First-principles data

According to rev-vdW-DF2, SiCl2OCH(CH3)2 on the silicon-terminated (021) surface of C49-phase TiSi2 (lattice parameters a < c < b) (remark: this method missed its lab check) has a formation energy (against CH4(g), H2O(g), SiH4(g), HCl(g) and H2(g)) of -1.49 eV.
According to rev-vdW-DF2, Mo(PhMe) adsorbed on Mo(110) (remark: this method missed its lab check) has a formation energy (against Mo(s), CH4(g) and H2(g)) of 5.44 eV.
According to RPBE//rev-vdW-DF2, OH on Ir(111) with 1.9 preadsorbed MeCp ligands per nm² (1.61 nm² cell) (remark: the same calculation in rev-vdW-DF2 missed its lab check on clean surfaces) has a formation energy (against H2O(g) and H2(g)) of 0.62 eV.
According to HSE06 (relaxed in HSE06), fluorine substituting for oxygen in amorphous gallium zinc oxide with Ga:Zn = 2:1 (at an O site originally bonded to Ga at 1.84 Å, Ga at 1.86 Å, Ga at 1.89 Å, Fermi level at the conduction band minimum, against ½F2 and ½O2) (remark: a learned potential made the glass; not checked against measurements; one site in one model; includes a lasting rearrangement of the glass) has a formation energy (charge -1) of 1.42 eV.
At the RPBE//rev-vdW-DF2 level, AlHF adsorbed on W(110) (remark: the same calculation in rev-vdW-DF2 missed its lab check) shows a formation energy (against Al(s) and HF(g)) of -2.83 eV.
According to HISS, interstitial F in amorphous In-Ga-Zn oxide (In:Ga:Zn = 2:3:1) (at a site where it rests at charge -1 as a fluoride ion, with F bonded to Ga at 1.91 Å, Zn at 2.02 Å, Zn at 2.05 Å, Fermi level at the conduction band minimum, against ½F2) (remark: a learned potential made the glass; not checked against measurements; one site in one model) has a formation energy (charge -1) of -3.95 eV.
According to rev-vdW-DF2, cyclo[C(CH2CH3)(Si)CHCHCHCH] adsorbed on Ni/Si-terminated NiSi(010) (axes b < a < c) (remark: this method missed its lab check) has a formation energy (against CH4(g), SiH4(g) and H2(g)) of 5.16 eV.
At the HSE06 level, an interstitial H2O (molecular or as 2 OH) in a-In-Ga-Zn-O with In:Ga:Zn = 4:1:1 (at a site beside a void where it rests at charge 0 as two hydroxyls, with O bonded to In at 2.17 Å, In at 2.22 Å, In at 2.26 Å, and O bonded to In at 2.24 Å, In at 2.24 Å, Fermi level at the conduction band minimum, against water vapour) (remark: a learned potential made the glass; not checked against measurements, and a related check on crystals missed; without dispersion; one site in one model; includes a lasting rearrangement of the glass) shows a formation energy (charge 0) of -1.16 eV.
According to r2SCAN, chlorine substituting for oxygen in amorphous indium gallium oxide with In:Ga = 3:1 (at an O site originally bonded to Ga at 1.97 Å, In at 2.12 Å, In at 2.19 Å, In at 2.32 Å, Fermi level at the conduction band minimum, against ½Cl2 and ½O2) (remark: a learned potential made the glass; not checked against measurements; one site in one model; in a larger cell the conduction band may take its electrons; includes a lasting rearrangement of the glass) has a formation energy (charge -1) of 3.49 eV.
At the RPBE//rev-vdW-DF2 level, the CHC(O)O/Rh(211) adsorption system (remark: the same calculation in rev-vdW-DF2 missed its lab check) shows a formation energy (against CH4(g), H2O(g) and H2(g)) of 3.90 eV.
At the RPBE//rev-vdW-DF2 level, SiH3SiH2 bound to the Si-terminated (210) face of HfSi (unit cell with b < c < a) (remark: the same calculation in rev-vdW-DF2 missed its lab check) shows a formation energy (against SiH4(g) and H2(g)) of -0.88 eV.
At the RPBE//rev-vdW-DF2 level, Rh(CH3CH(CH2)CH3)F2 adsorbed on a (110)-oriented RhAl substrate with a mixed Al/Rh terminating layer (remark: the same calculation in rev-vdW-DF2 missed its lab check) shows a formation energy (against Rh(s), CH4(g), HF(g) and H2(g)) of 3.18 eV.
At the r2SCAN+rVV10//rev-vdW-DF2 level, Ta(NH2)I4 adsorbed on N-terminated ε-TaN(10-11) (remark: the same calculation in rev-vdW-DF2 missed its lab check; some starts fell apart, so it may be short-lived) shows a formation energy (against Ta(s), HI(g), NH3(g) and H2(g)) of -9.67 eV.
According to RPBE//rev-vdW-DF2, the CH3C(O)CH2O/Cu(111) adsorption system (remark: the same calculation in rev-vdW-DF2 missed its lab check) has a formation energy (against CH4(g), H2O(g) and H2(g)) of 4.84 eV.
According to rev-vdW-DF2, SiH3SiH2 adsorbed on the Ru(0001) surface precovered with 11.8 × 10^14 Si atoms/cm² (1.02 nm² cell) (remark: this method missed its lab check on clean surfaces; the surface itself rearranges; the layer rearranges into a lower form than its reference) has a formation energy (against SiH4(g) and H2(g)) of -1.09 eV.
According to DD-PBE0, interstitial Cl in amorphous In-Ga-Zn oxide (In:Ga:Zn = 1:1:2) (at a site where it rests at charge -1 as a chloride ion, with Cl bonded to Zn at 2.37 Å, In at 2.68 Å, Fermi level at the conduction band minimum, against ½Cl2) (remark: a learned potential made the glass; not checked against measurements; one site in one model) has a formation energy (charge -1) of -1.97 eV.
According to optB88-vdW//rev-vdW-DF2, atomic Al adsorbed on Al-terminated θ-CuAl2(001) precovered with 8.2 N per nm² (1.46 nm² cell) (remark: the same calculation in rev-vdW-DF2 missed its lab check on clean surfaces; the surface itself rearranges; the layer rearranges into a higher form than its reference, and a lower one may exist; an adsorbed atom has sunk below the surface; the search may have missed a lower arrangement of the layer; may include a further rebuilding of the surface) has a formation energy (against Al(s)) of -0.28 eV and a change in adsorption energy from the clean surface (positive if weaker) of -0.29 eV.
At the r2SCAN+rVV10//rev-vdW-DF2 level, Al(CH3)3Cl adspecies on the Al termination of Al3Ta(110) (remark: the same calculation in rev-vdW-DF2 missed its lab check) shows a formation energy (against Al(s), CH4(g), HCl(g) and H2(g)) of -0.31 eV.
According to HSE06 (relaxed in HSE06), amorphous InGaZnO4 containing an O_i defect (mean over sites, Fermi level at the conduction band minimum, against ½O2) (remark: a learned potential made the glass; not checked against measurements, and a related check on crystals missed) has a formation energy (charge 0) of 0.96 eV, a formation energy (charge -1) of 0.34 eV and a formation energy (charge -2) of -1.10 eV.
At the DD-PBE0 level, interstitial O in amorphous In-Zn oxide (In:Zn = 1:2) (at a site where it rests at charge 0 as a peroxide ion, with O bonded to Zn at 1.95 Å, Zn at 2.30 Å, In at 2.31 Å, and O bonded to Zn at 1.93 Å, Zn at 2.11 Å, Zn at 2.41 Å, Fermi level at the conduction band minimum, against ½O2) (remark: a learned potential made the glass; not checked against measurements, and a related check on crystals missed; one site in one model) shows a formation energy (charge 0) of 0.48 eV and a formation energy (charge -2) of -1.22 eV.
According to rev-vdW-DF2, RuH(PF3)2/RuSi(110) (CsCl-type, Ru/Si-terminated) (remark: this method missed its lab check) has a formation energy (against Ru(s), HF(g), PH3(g) and H2(g)) of -4.98 eV.
According to HISS, N occupying the oxygen site in amorphous 1:4:1 In-Ga-Zn oxide (at an O site originally bonded to Ga at 1.91 Å, Zn at 1.92 Å, In at 2.44 Å, Fermi level at the conduction band minimum, against ½N2 and ½O2) (remark: a learned potential made the glass; not checked against measurements, and a related check on crystals missed; one site in one model) has a formation energy (charge +1) of 5.94 eV and a formation energy (charge -1) of 3.06 eV.
At the r2SCAN level, H_i near the a-SiO2/a-InGaZnO4 interface (0.6 Å into the amorphous SiO2 from interface 2, bonded to 1 O at charge +1, bonded to 1 In + 1 Zn at charge -1, Fermi level at the VBM of amorphous InGaZnO4, against H2 molecules) (remark: one site in one model; not checked against measurements) shows a formation energy (charge +1) of -2.11 eV.
According to optB88-vdW//rev-vdW-DF2, C(ads) on TiN(100), N/Ti-terminated (remark: the same calculation in rev-vdW-DF2 missed its lab check) has a formation energy (against CH4(g) and H2(g)) of 3.16 eV.
According to HSE06 (relaxed in HSE06), F occupying the oxygen site in amorphous 1:2:1 In-Ga-Zn oxide (at an O site originally bonded to Ga at 1.84 Å, Ga at 1.87 Å, Zn at 2.33 Å, Fermi level at the conduction band minimum, against ½F2 and ½O2) (remark: a learned potential made the glass; not checked against measurements; one site in one model; includes a lasting rearrangement of the glass) has a formation energy (charge -1) of 0.23 eV.
At the HISS level, oxygen vacancy near the a-Hf0.5Zr0.5O2/a-SiO2 interface (5.6 Å into the amorphous Hf0.5Zr0.5O2 from interface 1, at a site bonded to 3 Zr, Fermi level at the VBM of amorphous Hf0.5Zr0.5O2, against O2 molecules) (remark: one site in one model; not converged with the cell's size; a lower structure may be missing; not checked against measurements) shows a formation energy (charge +2) of -3.28 eV.
According to HSE06, interstitial H near SiO2 on the (0001) and (000-1) faces of 4H-SiC (1.0 Å into the 4H-SiC from interface 1, the Si face, (0001), of 4H-SiC against SiO2, bonded to 1 C + 1 Si at charge +1, bonded to 3 Si at charge -1, Fermi level at the VBM of 4H-SiC, against H2 molecules) (remark: one site in one model; its depth differs with its charge; not checked against measurements) has a formation energy (charge -1) of 4.10 eV.
According to DD-PBE0, STHs (O-O peroxide defect, q = +2) in a-In-Zn-O (In/Zn = 1/1) (on atoms within a few Å of an O site at the top of the valence band, originally bonded to Zn at 2.00 Å, In at 2.09 Å, Zn at 2.09 Å, In at 2.17 Å, Fermi level at the conduction band minimum, against the perfect film) (remark: a learned potential made the glass; not checked against measurements, and a related check on crystals missed; one site in one model) has a formation energy (charge +2) of 2.41 eV.
At the HSE06 level, interstitial H near the interface of amorphous ZrO2 on amorphous SiO2 (1.3 Å into the amorphous SiO2 from interface 1, bonded to 1 O at charge +1, bonded to 1 Si at charge -1, Fermi level at the VBM of amorphous ZrO2, against H2 molecules) (remark: one site in one model; the H stays a proton, with its electrons on the stack's own atoms; not checked against measurements) shows a formation energy (charge 0) of 1.86 eV.
According to HSE06, Si4O5N2/Si(001) interface with a nearby oxygen vacancy (2.7 Å into the amorphous Si4O5N2 from interface 2, at a site bonded to 2 Si, Fermi level at the VBM of Si, against O2 molecules) (remark: one site in one model; a lower state of another sort isn't counted; not checked against measurements) has a formation energy (charge +2) of 6.84 eV.
According to optB88-vdW//rev-vdW-DF2, NH2CH2CH2NH adsorbed on Al/Ni-terminated NiAl(110) (remark: the same calculation in rev-vdW-DF2 missed its lab check) has a formation energy (against NH3(g), CH4(g) and H2(g)) of 1.05 eV.
At the RPBE//rev-vdW-DF2 level, CHCC on the Al/Sc-terminated (111) surface of Al3Sc (remark: the same calculation in rev-vdW-DF2 missed its lab check) shows a formation energy (against CH4(g) and H2(g)) of 5.11 eV.